{"formula": "orthorhombic Ti5Ta2Nb", "sg": "Fmm2", "case": "neutral missing Ti atom (VTi) (site 1 of 3), 32-site supercell, all Δμ = 0 relative to the elemental phases", "xc": "DFT-PBEsol", "E_f [eV]": 2.19}
{"formula": "monoclinic Ta3W3Mo", "sg": "Cm", "case": "neutral missing Ta atom (VTa) (site 3 of 3), 28-site supercell, all Δμ = 0 relative to the elemental phases", "xc": "BEEF-vdW", "remark": "doubtful: it includes the strain energy of another functional's geometry", "E_f [eV]": 3.79}
{"formula": "rhombohedral CsLaTe2", "sg": "R-3m", "case": "neutral missing La atom (VLa), 28-site supercell, all Δμ = 0 relative to the elemental phases", "xc": "DFT-PBEsol", "E_f [eV]": 7.51}
{"formula": "rhombohedral ordered In0.2Al0.8P0.8Sb0.2", "sg": "R3m", "case": "neutral missing P atom (VP) (site 1 of 4), 40-site supercell, all Δμ = 0 relative to the elemental phases", "xc": "SevenNet-l3i5 (machine-learned potential)", "E_f [eV]": 1.88}
{"formula": "trigonal ordered SnPtS1.5Se2.5", "sg": "P3m1", "case": "neutral missing Sn atom (VSn) (site 2 of 2), 48-site supercell, all Δμ = 0 relative to the elemental phases", "xc": "rVV10", "E_f [eV]": 3.69}
{"formula": "Pt3Cu2Al10", "sg": "I4/mmm", "case": "neutral H interstitial, 30-atom cell, from the pure elements", "xc": "r²SCAN+SOC", "remark": "doubtful: it includes the strain energy of another functional's geometry", "E_f [eV]": 0.63}
{"formula": "orthorhombic ZrSb", "sg": "Cmcm", "case": "neutral missing Zr atom (VZr) (10-fold site), Sb-rich environment, 36 atoms per supercell", "xc": "r²SCAN+D3(BJ)-ATM", "remark": "doubtful: it includes the strain energy of another functional's geometry", "E_f [eV]": 1.66}
{"formula": "tetragonal Ba2YAg3Bi4", "sg": "P-4m2", "case": "neutral antisite Bi on the Ag sublattice (BiAg) (4-fold site), 30-site supercell, all Δμ = 0 relative to the elemental phases", "xc": "DFT-r2SCAN", "E_f [eV]": -0.14}